When a Ga atom (with a share of the trapped electrons; neighbours O at 1.85, 1.94, 2.01 and 2.19 Å; nearest metal Ga at 2.49 Å; 1.51 Å from the defect) at an O vacancy (charge 0; the missing O was bonded to 3 Ga; nearest metals Ga at 1.5 Å, Ga at 1.5 Å, Ga at 2.0 Å, Ga at 3.2 Å and Zn at 3.3 Å) in amorphous Ga-Zn-O with Ga:Zn = 5:1 is calculated with LAK on r2SCAN geometries (remark: such values missed their lab check; a learned potential made the glass), the ⁷¹Ga QCC (C_Q) is -30.6 MHz and the quadrupolar asymmetry is 0.39.
When a Ga atom (neighbours O at 1.83, 1.83, 1.86 and 1.92 Å; nearest metal Ga at 2.74 Å; 2.32 Å from the defect) at an O vacancy (charge +2; the missing O was bonded to 2 Ga and 1 Zn; nearest metals Ga at 2.3 Å, Zn at 2.4 Å, Ga at 2.6 Å, Ga at 3.5 Å and Ga at 3.6 Å) in amorphous In-Ga-Zn-O (In:Ga:Zn = 1:4:1) is calculated with LAK on r2SCAN geometries (remark: such values missed their lab check; a learned potential made the glass), the ⁷¹Ga QCC (C_Q) is 31.3 MHz and the quadrupolar asymmetry is 0.67.
When a Ga atom (with a share of the trapped electrons; neighbours O at 1.94, 1.98, 2.04 and 2.10 Å; nearest metal Ga at 2.55 Å; 1.72 Å from the defect) at an O vacancy (charge 0; the missing O was bonded to 3 Ga; nearest metals Ga at 1.4 Å, Ga at 1.7 Å, Ga at 2.8 Å, Ga at 3.1 Å and Ga at 3.3 Å) in amorphous In-Ga-O with In:Ga = 1:5 is calculated with HSE06 on r2SCAN geometries (remark: such values missed their lab check; a learned potential made the glass; includes a lasting rearrangement of the glass), the ⁷¹Ga QCC (C_Q) is 33.8 MHz and the quadrupolar asymmetry is 0.00.
We ran HSE06 on r2SCAN geometries on a Ga atom (bonded to 5 O; 2.47 Å from the defect) at interstitial H (charge +1; as a hydroxyl; nearest metals Ga at 2.3 Å, Ga at 2.5 Å, Ga at 2.6 Å, In at 2.8 Å and In at 2.9 Å) in amorphous In-Ga-O with In:Ga = 1:2 (remark: such values missed their lab check; a learned potential made the glass) and found that its ⁷¹Ga QCC (C_Q) is -16.3 MHz.
When a Ga atom (bonded to 5 O at 1.86 to 2.05 Å) in amorphous Ga2O3 (defect-free, quenched sample 8) is calculated with r2SCAN meta-GGA (remark: such values missed their lab check; a learned potential made the glass; the sign means little, as η is near 1), the ⁷¹Ga QCC (C_Q) is 9.4 MHz and the quadrupolar asymmetry is 1.
When a Ga atom (bonded to 4 O at 1.80 to 1.99 Å) in amorphous Ga-Zn-O with Ga:Zn = 2:1 (defect-free, quenched sample 4) is calculated with r2SCAN meta-GGA (remark: such values missed their lab check; a learned potential made the glass), the ⁷¹Ga QCC (C_Q) is 27.5 MHz and the quadrupolar asymmetry is 0.48.
We ran r2SCAN meta-GGA on a Ga atom (bonded to 4 O at 1.84 to 1.86 Å) in amorphous Ga-Zn oxide (Ga:Zn = 1:1) (defect-free, quenched sample 8) (remark: such values missed their lab check; a learned potential made the glass) and found that its ⁷¹Ga QCC (C_Q) is 8.4 MHz and its quadrupolar asymmetry is 0.37.